Computed values

HSE06 on r2SCAN+rVV10 geometries run on freestanding (100)-oriented monoclinic Hf₀.₅Zr₀.₅O₂ (P21/c) thin film with a thickness of 4 cation layers, interleaved Hf and Zr atomic planes, adsorbate-free (remark: not checked against measurements; the k-mesh can miss a band edge) finished: electron affinity E_vac − E_C (bulk E_C, avg. of both faces) = 3.22 eV
r2SCAN+rVV10 run on polar o-phase (Pca21) ZrO₂ (011) film with 8 layers of metal ions and vacuum on both sides, c-axis polarization, 3 NH₃ added to each side of the slab, in-plane cell area 38 Å² (remark: not checked against measurements; it may have no barrier to the lower form; some molecules are loosely bound and turn easily; sensitive to the arrangement of H; only metastable; the k-mesh can miss a band edge) finished: electron affinity from the bulk CBM at the positive polar surface = 0.50 eV, depth of the bulk conduction band minimum below the vacuum level of the negative polar face = 1.33 eV
r2SCAN+rVV10 run on unsupported (110) nanosheet comprising 5 cationic layers of c-HfO₂ (Fm-3m), bare slab, symmetry preserved (remark: not checked against measurements; keeps its phase only while its symmetry is held; the k-mesh can miss a band edge) finished: electron affinity E_vac − E_C (bulk E_C, avg. of both faces) = 1.32 eV